Computed values

tetragonal CsK2Cd2Cl7 [I4/mmm, no. 139] / r²SCAN+rVV10 / average Bader charge of Cs: 0.88 e / average Bader charge of K: 0.89 e / average Bader charge of Cd: 1.23 e / average Bader charge of Cl: -0.73 e
monoclinic K2GaPuBr6 [P21/c, no. 14] / r²SCAN+U / average Bader charge of K: 0.87 e / average Bader charge of Ga: 0.70 e / average Bader charge of Pu: 1.93 e / average Bader charge of Br: -0.73 e